DFT results

Q: What does HSEsol give for a (100)-oriented BaAg2BiAs surface (space group P4/nmm) (film 7.0 angstroms in thickness) (remark: doubtful: it includes the strain energy of another functional's geometry)?
A: The surface energy γ is 0.7 J/m².

Q: What does DFT (r2SCAN) give for a (010)-oriented Cu2SiSe3 surface (space group Cc) (film 17.4 angstroms in thickness)?
A: The surface energy γ is 0.4 J/m².

Q: What does DFT (r2SCAN) give for a (010)-oriented ZrPtGe surface (space group Pnma) (film 7.9 angstroms in thickness)?
A: The surface energy γ is 2.1 J/m².

Q: What does hybrid DFT (HSE06) give for a (010)-oriented Ag2In5Sn surface (space group Cm) (film 4.8 angstroms in thickness) (remark: doubtful: it includes the strain energy of another functional's geometry)?
A: The surface energy γ is 0.5 J/m².

Q: What does mBEEF give for a (110)-oriented NiAlS2 surface (space group I-42d) (film 7.3 angstroms in thickness) (remark: doubtful: it includes the strain energy of another functional's geometry)?
A: The surface energy γ is 0.3 J/m².

Q: What does SevenNet-0 (machine-learned potential) give for a (10-10)-oriented Sr2LaAg6 surface (space group P6/mmm) (film 7.1 angstroms in thickness)?
A: The surface energy γ is 0.6 J/m².

Q: What does BEEF-vdW give for a (100)-oriented ZrPd2Al5 surface (space group I4/mmm) (film 10.2 angstroms in thickness) (remark: doubtful: it includes the strain energy of another functional's geometry)?
A: The surface energy γ is 1.7 J/m².

Q: What does DFT (PBEsol) give for a (110)-oriented ScPdAuZn surface (space group F-43m) (film 13.5 angstroms in thickness)?
A: The surface energy γ is 1.3 J/m².

Task: estimate the hybrid DFT (HSE06) result for the (100) surface of Cu2InGaSe2Te2 (space group C2) (11.8 Å film).
Answer: surface energy γ 0.6 J/m²

Q: What does hybrid DFT (HSE06) give for a (11-20)-oriented SrCu3 surface (space group P63/mmc) (film 10.4 angstroms in thickness) (remark: doubtful: it includes the strain energy of another functional's geometry)?
A: The surface energy γ is 0.9 J/m².

Q: What does DFT (PBEsol) give for the (10-10) surface of YCoGa (space group P-62m) (11.9 Å film)?
A: The surface energy γ is 1.7 J/m².

Task: estimate the DFT (r2SCAN) result for a (100)-oriented Pd2Ge surface (space group I4/mmm) (film 13.9 angstroms in thickness).
Answer: surface energy γ 1.2 J/m²

Task: estimate the PET-OMAD-S (machine-learned potential) result for a (010)-oriented ZrPt6Zn5 surface (space group Cmmm) (film 18.0 angstroms in thickness).
Answer: surface energy γ 1.6 J/m²

Q: What does r2SCAN+rVV10+SOC give for the (11-20) surface of Pb4CdS3Se2 (space group R3m) (4.2 Å film) (remark: doubtful: it includes the strain energy of another functional's geometry)?
A: The surface energy γ is 0.3 J/m².

Q: What does DFT (PBEsol) give for a (101)-oriented PdNiSn4 surface (space group P4/mmm) (film 7.3 angstroms in thickness)?
A: The surface energy γ is 0.7 J/m².

Q: What does DFT (r2SCAN) give for the (11-20) surface of SrPdP (space group P63/mmc) (8.2 Å film)?
A: The surface energy γ is 1.1 J/m².